First-principles data

When PrAu2Si2 [I4/mmm] is calculated with r2SCAN meta-GGA, the bulk modulus is 121 GPa.
When VCo7 [Fm-3m] is calculated with r2SCAN meta-GGA, the bulk modulus is 179 GPa.
We ran r2SCAN meta-GGA on Li2PdP2O7 [Imma] and found that its bulk modulus is 33 GPa.
When W2Ir3B5 [Imm2] is calculated with r2SCAN meta-GGA, the bulk modulus is 324 GPa.
We ran r2SCAN meta-GGA on Ta4Mo [I4/m] and found that its bulk modulus is 213 GPa.
When LaTiOSe2 [C2/m] is calculated with r2SCAN meta-GGA, the bulk modulus is 93 GPa.
We ran r2SCAN+rVV10 on Ba2Bi2Se5 [P-3m1] and found that its bulk modulus is 37 GPa.
We ran r2SCAN+rVV10 on TaMo4Se10 [P1] and found that its bulk modulus is 52 GPa.
When SrRhAl4 [Pmma] is calculated with r2SCAN meta-GGA, the bulk modulus is 66 GPa.
We ran r2SCAN meta-GGA on Nb4AlC2P [P-6m2] and found that its bulk modulus is 197 GPa.
We ran r2SCAN meta-GGA on TiNbC2 [R-3m] and found that its bulk modulus is 287 GPa.
We ran r2SCAN meta-GGA on La3MgFe8 [R3m] and found that its bulk modulus is 82 GPa.
When PrSbO4 [P21/c] is calculated with r2SCAN meta-GGA, the bulk modulus is 155 GPa.
We ran r2SCAN meta-GGA on Ca2Rh5GaSi2 [P4/mbm] and found that its bulk modulus is 147 GPa.
When V6RhPt [Pm-3] is calculated with r2SCAN meta-GGA, the bulk modulus is 235 GPa.
When MnAl(HPO4)2(OH)·6H2O [P-1] is calculated with r2SCAN+U+rVV10, the bulk modulus is 45 GPa.
When LiFeSi2O6 [P21/c] is calculated with r2SCAN+U, the bulk modulus is 95 GPa.
When CH2ClF [P21] is calculated with r2SCAN+rVV10, the bulk modulus is 10 GPa.
When NiPd3 [Pnnm] is calculated with r2SCAN meta-GGA, the bulk modulus is 179 GPa.
When C18H4CuF10N2O4 [P-1] is calculated with r2SCAN+rVV10, the bulk modulus is 15 GPa.
When SrIrAs2 [Cmcm] is calculated with r2SCAN meta-GGA, the bulk modulus is 91 GPa.
When C18H33N3O5 [P1] is calculated with r2SCAN+rVV10, the bulk modulus is 11 GPa.
We ran r2SCAN meta-GGA on MnFe2Co3 [P4/mmm] and found that its bulk modulus is 207 GPa.
We ran r2SCAN meta-GGA on Ti2NiIr2AgAl2 [P-4m2] and found that its bulk modulus is 196 GPa.